Calculated properties

ZrTaS₄ (P2/m, monoclinic) by r2SCAN+D4 -> mean atomic volume 21.3 Å^3/atom
FeNi (Fd-3m) by r2SCAN meta-GGA -> G 75 GPa, Young's modulus 199 GPa
CoGa₂(011) surface (Fddd, orthorhombic), slab: large by RPBE -> RPBE ΔE_ads(*H) -0.22 eV, RPBE ΔE_ads(*S) -0.94 eV, ΔE_H* − ΔE_S* (RPBE) 0.72 eV
rorisite (CaClF) by r2SCAN meta-GGA -> formation energy per atom -3.52 eV/atom
Ca₂Rh₂As (C2/c, monoclinic) by r2SCAN meta-GGA -> formation energy per atom -0.81 eV/atom
alpha-V₂O₅ (Pmmn, orthorhombic) by r2SCAN+rVV10 -> crystal density 3.50 g/cm³, signed distance to the hull of all other phases (positive above) 13 meV per atom, atomisation energy per atom 5.94 eV/atom; vs experimental value: density = 3.36 g/cm³ (293 K), cohesive energy = 5.56 eV per atom
Pd₁₆B₃(100) surface (C2/c, monoclinic) by RPBE -> work function Φ 4.59 eV
TcCd₈Zn₇Si₁₆P₃₂ (C2, monoclinic) by r2SCAN meta-GGA -> mean atomic volume 20.0 Å^3/atom